DFT results

Q: What does DFT-HSE06 give for VReCoPt (space group P2/m)?
A: The volume is 13 A^3/atom.

Task: estimate the DFT (LDA) result for Ga5Sb2AsSe3 (space group #25) (remark: doubtful: it includes the strain energy of another functional's geometry).
Answer: formation energy per atom -0.3 eV per atom

Task: estimate the DFT (LDA) result for Li3PS2O2 (space group Fmm2) (remark: doubtful: it relaxed to a cell whose proportions differ from the given one's by over 8%).
Answer: harmonic average of the effective mass of holes over crystal directions 1.020 m0 and maximum phonon frequency at Γ (simulation cell) 992.6 cm^-1

Task: estimate the MACE-MPA-0 (machine-learned potential) result for neutral V_N (site 3 of 4) in ScIn6AlN8 (space group #12) (32-atom cell, μi = μi(pure element)).
Answer: formation energy E_f 1.9 eV

Task: estimate the SG4 result for Pt3SeTe5 (10-10) (space group #157) (6.0-Å-thick slab).
Answer: work function φ 5.0 eV

Task: estimate the DFT-PBEsol result for Ta4FePt (space group P4/mcc).
Answer: c33 437.6 GPa, c44 83.50 GPa, ν (Hill average) 0.350, polycrystalline longitudinal elastic wave velocity vl 4.599 km s⁻¹, speed of sound (shear waves, polycrystal) 2.210 km s⁻¹ and Debye temperature (elastic) 292.0 K

Q: What does SevenNet-0 (machine-learned potential) give for Ti3Ru2Fe (space group #123)?
A: The c44 is 29.90 GPa and the ν (Hill average) is 0.412.

Q: What does DFT-PBEsol give for B_C in ZrTiCSe (space group #186) (site fraction 1/8)?
A: The substitution energy E_sub is 0.6 eV.

Q: What does rSCAN give for a neutral Sn-on-Ge antisite in SnGe2SiO8 (space group Cmmm) (24-atom cell, from the pure elements) (remark: doubtful: it includes the strain energy of another functional's geometry)?
A: The formation energy E_f is 0.5 eV.

Q: What does DFT-r2SCAN give for TaCo5Al4 (space group P4/mmm)?
A: The volume is 12 A^3/atom.

Q: What does DFT-r2SCAN give for neutral V_Fe (next to 6 Co and 6 Fe) in Fe2Co2Pt (space group #160) (35-atom cell, μi = μi(pure element))?
A: The formation energy E_f is 2.0 eV.

Q: What does DFT-r2SCAN give for neutral Li_i in ordered Rb0.5Li0.5Cl (space group #129) (32-atom cell, μi = μi(pure element))?
A: The formation energy E_f is 2.0 eV.

Task: estimate the SOGGA result for the (010) surface of Ca2Mg3Au2Ga (space group Cm) (6.5 Å film) (remark: doubtful: it includes the strain energy of another functional's geometry).
Answer: E_surf 1.0 J m-2

Task: estimate the DFT-r2SCAN result for neutral V_Zr (site 3 of 8) in Zr7As4 (space group #2) (supercell of 44 atoms).
Answer: average outward breathing displacement of the defect's nearest neighbours 0.020 Å and maximum displacement of a host atom from its unrelaxed position 0.103 Å

Task: estimate the N12 result for MnFe2PtNi2 (110) (space group #99) (5.6-Å-thick slab) (remark: not the ground state).
Answer: work function φ 4.4 eV

Task: estimate the DFT-HSE06 result for neutral V_As in Fr3Cu3As2 (space group #166) (supercell of 32 atoms).
Answer: calculated maximum gap around the Fermi energy 1.160 eV, calculated energy separation between the highest filled and lowest empty states 0.328 eV, total magnetization of the cell 1 μB and maximum atom-resolved spin moment 0.053 μB